DFT results

When gaseous SnCl4 (name: tin tetrachloride) is calculated with binary-encounter-Bethe (BEB) theory on Hartree-Fock orbitals with an ωB97M-V threshold (remark: not checked against measurements), the electron energy at the peak of the ionisation cross section is 70 eV.

We ran binary-encounter-Bethe (BEB) theory on Hartree-Fock orbitals with an ωB97M-V threshold on gaseous HOF (name: hypofluorous acid) (remark: not checked against measurements) and found that its electron energy at the peak of the ionisation cross section is 114 eV.

We ran binary-encounter-Bethe (BEB) theory on Hartree-Fock orbitals with an ωB97M-V threshold on gaseous CH3CF=CH2 (name: 2-fluoropropene) (remark: not checked against measurements) and found that its electron energy at the peak of the ionisation cross section is 86 eV.

We ran binary-encounter-Bethe (BEB) theory on Hartree-Fock orbitals with an ωB97M-V threshold on gaseous MeOCH2CH2OMe (name: 1,2-dimethoxyethane) (remark: not checked against measurements) and found that its electron energy at the peak of the ionisation cross section is 84 eV.

When gaseous EtCp (name: ethylcyclopentadienyl radical) is calculated with binary-encounter-Bethe (BEB) theory on Hartree-Fock orbitals with an ωB97M-V threshold (remark: not checked against measurements; its ionization threshold is unsure), the electron energy at the peak of the ionisation cross section is 74 eV.

We ran binary-encounter-Bethe (BEB) theory on Hartree-Fock orbitals with an ωB97M-V threshold on gaseous S3 (name: trisulfur) (remark: not checked against measurements) and found that its electron energy at the peak of the ionisation cross section is 62 eV.

We ran binary-encounter-Bethe (BEB) theory on Hartree-Fock orbitals with an ωB97M-V threshold on gaseous C2F3 (name: trifluorovinyl radical) (remark: not checked against measurements) and found that its electron energy at the peak of the ionisation cross section is 114 eV.

We ran binary-encounter-Bethe (BEB) theory on Hartree-Fock orbitals with an ωB97M-V threshold on gaseous GaF (name: gallium monofluoride) (remark: not checked against measurements) and found that its electron energy at the peak of the ionisation cross section is 94 eV.

When gaseous C2F5Cl (name: chloropentafluoroethane) is calculated with binary-encounter-Bethe (BEB) theory on Hartree-Fock orbitals with an ωB97M-V threshold (remark: not checked against measurements), the electron energy at the peak of the ionisation cross section is 111 eV.

When gaseous nOctSH (name: 1-octanethiol) is calculated with binary-encounter-Bethe (BEB) theory on Hartree-Fock orbitals with an ωB97M-V threshold (remark: not checked against measurements), the electron energy at the peak of the ionisation cross section is 73 eV.

We ran binary-encounter-Bethe (BEB) theory on Hartree-Fock orbitals with an ωB97M-V threshold on gaseous Si3Cl8 (name: octachlorotrisilane) (remark: not checked against measurements) and found that its electron energy at the peak of the ionisation cross section is 72 eV.

When gaseous SiHF3 (name: trifluorosilane) is calculated with binary-encounter-Bethe (BEB) theory on Hartree-Fock orbitals with an ωB97M-V threshold (remark: not checked against measurements), the electron energy at the peak of the ionisation cross section is 114 eV.